Calculations on Ta₂W₂FeB₄ (tantalum tungsten iron boride) [C2/m] with r2SCAN yield a formation energy per atom of -0.58 eV atom⁻¹.

Calculations on YReC₂ (yttrium rhenium carbide) [P6₃/mmc] with r2SCAN yield a bulk modulus B0 of 256 GPa.

With r²SCAN+U, we obtain for TiVO₃ (titanium vanadium oxide) [R3̄] a maximum local magnetic moment of 2.06 μ_B, a μ_0M_s of 0.00 T and an energy by which FM order is favored over the best competing order of -211 meV per magnetic atom.

With Boltzmann equation in r²SCAN+U, we obtain for K₃MoO₄ (potassium molybdenum oxide) [P1̄] a proportion of κ_lat due to intermode phonon tunnelling at 300 K (Boltzmann transport, r²SCAN+U) of 24.17 % and an average frequency-normalised phonon broadening at 300 K from r2SCAN+U Boltzmann transport calculations of 4.54 %.

With r²SCAN, on the structure from r²SCAN, of the electrons alone, at long wavelengths, we obtain for lithium metaborate [P2₁] a r2SCAN refractive index of 1.574 and a r2SCAN birefringence of 0.136.

Calculations on Li₅Pd₄Pt intermetallic [P4/m] with r2SCAN yield a ρ of 8.47 g/cc, a decomposition energy (negative if stable) of 45 meV atom⁻¹, an E_coh of 3.41 eV atom⁻¹ and a total density of states (TDOS) at EF of 0.38 per eV per atom.

With r2SCAN, we obtain for Li₂ThS₃ (lithium thorium sulfide) [C2/m] a formation energy per atom of -1.87 eV atom⁻¹.

With r2SCAN, we obtain for W₂Re₂Al₃ intermetallic [I4/mmm] a formation energy per atom of -0.22 eV atom⁻¹.

With r²SCAN+U, we obtain for Ba4Cu3O7 [Cmmm] a modulus of rigidity (G) of 38 GPa and a Young's modulus of 100 GPa.

Calculations on Al₃Br₄GaI₄In₄Te₈ [P3m1] with HSE06 yield a calculated Eg (direct) of 1.69 eV and a calculated band gap with SOC of 1.34 eV.

With r2SCAN, we obtain for dysprosium monosulfide [Fm3̄m] a bulk modulus B0 of 106 GPa.

Calculations on a (112)-oriented surface of Sc₃Zn₂Al₆Ge (scandium zinc aluminum germanide) [Pmmm] with PBEsol yield an E_surf of 1.49 J m⁻².

With r2SCAN, we obtain for Hg₂Zn intermetallic [I4/mmm] a bulk modulus B0 of 45 GPa.

With HSEsol, we obtain for AuIn₃Li₂Pd₂Ti₃ [I4mm] a calculated band gap of 0.00 eV.

Calculations on ordered MnGe₀.₂₅Si₀.₇₅ [R3] with r2SCAN yield a bulk modulus B0 of 168 GPa.

With r²SCAN+U, we obtain for IrVO₄ (iridium vanadium oxide) [I4₁md] (no spin) a formation energy per atom of -1.70 eV atom⁻¹.